First-principles data

Crystal  Theory  Remark  200 °C forward rate constant, log10(k/s⁻¹)  300 °C forward rate constant, log10(k/s⁻¹)  400 °C forward rate constant, log10(k/s⁻¹)  Base-10 logarithm of the per-site reverse rate constant in s⁻¹ at 300 °C and unit coverages
CH₂C(O)CHCCH(ads) → CH₂CCHCCH(ads) + O(ads) on the Mo(110) surface  harmonic transition-state theory on r²SCAN+rVV10//rev-vdW-DF2  the same calculation in rev-vdW-DF2 missed its lab check on barriers  5.4  6.7  7.7  -7.0